Computed values

unsupported (100) nanosheet comprising 6 cationic layers of orthorhombic Pca21-ZrO$_{2}$, bulk spontaneous polarization along [001], 2×1 surface supercell, clean faces / r²SCAN+rVV10 (remark: not checked against measurements) / average surface M–O_2c bond length 2.02 Å / mean Bader charge of 2-coordinate oxygen at the surface -1.27 e / average surface M–O_3c bond length 2.10 Å / mean Bader charge of 3-coordinate oxygen at the surface -1.32 e / average surface M–O_4c bond length 2.24 Å / mean Bader charge of 4-coordinate oxygen at the surface -1.35 e
rutile SnO2 in P42/mnm, Al on Sn's site, charge -1, no free-carrier scattering, 1e20 defects/cm³, averaged over directions / r²SCAN + T-matrix and Boltzmann transport (remark: this method missed its lab check on dopants that give free carriers; the defect's scattering is probably a little low) / lattice thermal conductivity κ$_{L}$ at 300 K for a boundary mean free path of 20 nm 10.5 W/mK / lattice thermal conductivity κ$_{L}$ at 300 K for a boundary mean free path of 100 nm 19.4 W/mK / lattice thermal conductivity κ$_{L}$ at 300 K for a boundary mean free path of 1000 nm 30.4 W/mK
amorphous ternary oxide containing indium and zinc in a mole ratio of 5 to 1, H on metal at interstitial H (charge -1) / DFT-r2SCAN (remark: such values missed their lab check, which had only other elements; a learned potential made the glass; some sites include a lasting rearrangement of the glass; most sites probably have a lower form) / mean magnitude of the ²H quadrupolar coupling constant C_Q over 8 sites 0.046 MHz / ²H C_Q magnitude (min. of 8 sites) 0.027 MHz / max. absolute ²H QCC (C_Q, 8 sites) 0.071 MHz / 1σ variation over 8 sites in the unsigned ²H NMR quadrupolar coupling C_Q 0.013 MHz
Si-I, C in an interstitial position neighboring F in an interstitial position, charge -1, atom: C with 3 Si at 1.76 to 1.82 Å, part of the defect / HSE06 ΔSCF on r²SCAN geometries (remark: such values missed their lab check; one k-point can split like atoms by about 0.3 eV) / C 1s core-level binding energy shift relative to substitutional C on the Si site in charge state 0 -3.03 eV
amorphous mixed oxide of indium, gallium and zinc in the atomic proportions 2:1:1, O atom (bonded to 2 Ga and 2 Zn; 2.82 Å from the defect) at an O vacancy (charge +2; the missing O was bonded to 1 In and 2 Ga; nearest metals In at 2.0 Å, Ga at 2.6 Å, Ga at 2.7 Å, Zn at 3.1 Å and Zn at 3.3 Å) / DFT-r2SCAN (remark: not checked against measurements; a learned potential made the glass; without the cell's charged background, about 0.2 eV higher per unit of positive charge; with the core hole its sign may differ) / O 1s XPS binding energy shift (initial-state approximation) referenced to the mean of all O sites in the defect-free film 0.75 eV / initial-state oxygen 1s core-electron binding energy minus that of the same atom without the defect 0.27 eV
the reaction cyclo[CCCH2CH2CCCH2CH]* → cyclo[CCCH2CH2CCCHCH]* + H* on Ru(0001) / optB88-vdW//rev-vdW-DF2 (remark: the same calculation in rev-vdW-DF2 missed its lab check) / intrinsic activation energy of the surface step, from the adsorbed reactant 0.84 eV
cubic Mo in Im-3m, (311)-oriented surface, stepped surface with (211) terraces, unreconstructed / r²SCAN+rVV10 on rescaled PBEsol geometries (remark: not checked against measurements) / WF 3.98 eV; vs lab value: Mo (bcc, Im-3m): work function = 4.4 eV (polycrystal)
amorphous ternary oxide containing indium and gallium in a mole ratio of 1 to 1, O atom (neighbours In at 2.02 Å (which has 4 O), In at 2.06 Å (5 O), In at 2.16 Å (6 O)), quenched, defect-free, sample ID 1 / LAK ΔSCF on r²SCAN geometries (remark: not checked against measurements; a learned potential made the glass) / oxygen 1s core-level binding energy minus its mean value in the film without defects -0.37 eV
dissociative (e,2e) reaction of gas-phase SnBr$_{3}$I leading to neutral SnBr$_{2}$I and the Br⁺ ion / B2GP-PLYP-D3(BJ)//ωB97X-D3(BJ) (remark: not checked against measurements) / thermochemical reaction threshold ΔE(0 K) 14.56 eV
SiO$_{2}$-covered Si(001), Si dangling bond (backed by three Si, a model of the Pb1 centre) with added SH (charge 0; 0.4 Å into the amorphous SiO2 from the interface; nearest its centre are S at 0.8 Å, H at 1.2 Å and Si at 1.6 Å) in a stack / PBEsol on HSE06 geometries (remark: atoms' shifts narrowly missed their lab check; one small model of the interface) / initial-state Si 2p XPS shift produced by the defect at a single atomic site 1.6 Å from its center 0.32 eV / initial-state O 1s XPS shift produced by the defect at a single atomic site 3.0 Å from its center 0.03 eV / initial-state Si 2p XPS shift produced by the defect at a single atomic site 3.1 Å from its center -0.11 eV / initial-state Si 2p XPS shift produced by the defect at a single atomic site 3.2 Å from its center -0.02 eV / initial-state Si 2p XPS shift produced by the defect at a single atomic site 3.3 Å from its center -0.02 eV / initial-state O 1s core-level shift (CLS) in binding energy due to the defect for a single atom at 3.3 Å from its centre (lower in value of 2 inequivalent sites there) 0.07 eV
the transition state of the gas-phase ligand exchange MoF6 + BCl3 → MoClF5 + BCl2F, singlet path, step 1 of 2 / ωB97X-D3(BJ) / interatomic distance R(Mo-F) for the bond cleaved during the reaction 1.95 Å / Mo-F MBO (bond broken on reaction) 0.62 / interatomic distance R(B-Cl) for the bond cleaved during the reaction 1.82 Å / B-Cl MBO (bond broken on reaction) 1.01 / Mo–Cl distance (bond formed in the reaction) 2.87 Å / Mayer bond order of the Mo–Cl bond formed in the reaction 0.45
amorphous In$_{2}$O$_{3}$, O atom (of a hydroxyl; neighbours In at 2.18 Å (which has 5 O), In at 2.20 Å (6 O), In at 2.25 Å (5 O); H at 0.972 Å; 0.97 Å from the defect) at interstitial H (charge +1; as a hydroxyl; nearest metals In at 2.6 Å, In at 2.6 Å, In at 2.7 Å, In at 3.1 Å and In at 3.3 Å) / DFT-r2SCAN (remark: not checked against measurements; a learned potential made the glass; without the cell's charged background, about 0.2 eV higher per unit of positive charge; with the core hole its sign may differ) / O 1s XPS binding energy shift (initial-state approximation) referenced to the mean of all O sites in the defect-free film 1.18 eV / initial-state oxygen 1s core-electron binding energy minus that of the same atom without the defect 1.74 eV
monoclinic HfO$_{2}$, Hf-site Ru, charge 0, spin 1, about C1 symmetry, nucleus: O with 1 Ru at 1.95 Å and 2 Hf at 2.07 to 2.09 Å, 1.95 Å from the atom with the most spin / DFT-HSE06 / oxygen-17 hyperfine interaction tensor eigenvalue closest to zero 0.45 MHz / ¹⁷O HFC principal value A$_{ii}$ (second largest in magnitude) 4.86 MHz / largest-magnitude principal value of the ¹⁷O hyperfine tensor -11.5 MHz / core-polarization contribution to the ¹⁷O isotropic hyperfine coupling constant 1.84 MHz
gas-phase dissociative ionization e⁻ + Me2S → SMe + CH3⁺ + 2 e⁻, parent molecule: dimethyl sulfide / PBE0-D3(BJ)//ωB97X-D3(BJ) (remark: not checked against measurements) / thermochemical reaction threshold ΔE(0 K) 13.03 eV
CH$_{3}$CH(CH$_{3}$)N* + O* → CH$_{3}$C(CH$_{3}$)N* + OH* step on the (111) surface of Cu / r²SCAN+rVV10//rev-vdW-DF2 (remark: the same calculation in rev-vdW-DF2 missed its lab check) / activation energy relative to the separately adsorbed reactants 0.98 eV
Cu at the Rh/β-Si$_{3}$N$_{4}$ coincidence phase boundary, (111) plane of Rh against (0001) plane of β-Si$_{3}$N$_{4}$, solute at an Rh site, 0.9 Å from the interface plane, 1.56 nm² of interface per solute atom, matching 25:3 surface unit cells, rotated 30°, Si$_{3}$N$_{4}$ at 2% and 2% strain / DFT-r2SCAN (remark: not checked against measurements; an idealized interface, with no sites tried inside the Si3N4) / dopant or impurity segregation energy, bulk Rh substitutional site as zero (negative if trapped) -0.33 eV
MoP in P-6m2, dissolved Al, rich limits set by the pure elements or spontaneous vacancies, ignoring other compounds / optB86b-vdW on r²SCAN geometries (remark: the same calculation in r2SCAN missed its lab check) / activation energy for P-vacancy-mediated diffusion at equilibrium under Mo-rich conditions, referenced to the most stable site 3.68 eV / equilibrium activation energy for diffusion by the P vacancy mechanism, relative to its most stable site (P-rich limit) 5.84 eV
the gas-phase dissociative ionization e⁻ + SiMe2(OH)2 → SiMe(OH)2 + CH3⁺ + 2 e⁻ / PBE0-D3(BJ)//ωB97X-D3(BJ) (remark: not checked against measurements) / thermochemical reaction threshold ΔE(0 K) 13.89 eV
interstitial Ru in amorphous AlN, net charge +1, mean of the cells / DFT-r2SCAN (remark: a learned potential made the glass) / Bader charge of Ru at the start of migration -0.06 e / total magnetic moment in the initial state of migration 1.7 Bohr magnetons / Ru nearest-neighbor distance before migration 1.97 Å / initial-state strain energy of the glass matrix for migration 2.96 eV
scission of surface-bound SiH$_{3}$SiHSiH$_{3}$ into surface-bound SiH$_{3}$SiH and SiH$_{3}$ on the Ni/Si termination of NiSi(111) / optB88-vdW//rev-vdW-DF2 (remark: the same calculation in rev-vdW-DF2 missed its lab check; an earlier saddle may be higher) / intrinsic activation energy of the surface step, from the adsorbed reactant 0.57 eV
wurtzite AlN with 8.33% Be on the cation sublattice and 8.33% O on the anion sublattice, no applied stress, one SQS realization with cell contents Al$_{44}$Be$_{4}$N$_{44}$O$_{4}$ / DFT (LDA) (remark: not checked against measurements) / unit-cell parameter a 3.073 Å / unit-cell edge c 4.898 Å
amorphous mixed oxide of indium, gallium and zinc in the atomic proportions 1:3:6, O vacancy (charge +1; the missing O was bonded to 1 In, 2 Ga and 1 Zn; nearest metals Ga at 1.7 Å, Zn at 1.9 Å, In at 2.5 Å, Ga at 2.7 Å and Ga at 3.0 Å) / LAK on r²SCAN geometries (remark: not checked against measurements; a learned potential made the glass; it may ionize in a larger cell; this form is never the stable one in HSE06) / RMS field spread σ$_{B}$ of the whole In, Ga and H EPR hyperfine pattern about its center of gravity 43.2 mT / rms EPR linewidth ΔB$_{rms}$ (whole pattern, In, Ga and H hyperfine structure, top-contributing nucleus left out) 21.5 mT / spin participation ratio (as a fraction of a cell of about 150 atoms) 0.120
silver cluster containing 4 atoms, supported on cobalt(0001), no chemical reaction with the support / r²SCAN+rVV10 (remark: this method missed its lab check) / energy of the heaped or upright form less the flat-lying form 0.79 eV
1T-HfS$_{2}$, W in an interstitial position / DFT-HSE06 (remark: a lower state may be missing; a less sure level; this method missed its lab check on levels) / zero-phonon line for electron capture in charge state +3 0.95 eV / lattice reorganization energy λ (e⁻ capture, initial q = +3) 0.37 eV / average phonon energy ⟨ħω⟩ for electron trapping at a defect of charge +3 21 meV / lower-bound Huang-Rhys factor for capture of an electron by the defect with charge +3 18.1 / classical ΔE$_{b}$ for nonradiative electron capture at charge +3 0.22 eV / luminescence band maximum for radiative capture of an electron by the defect with charge +3 0.57 eV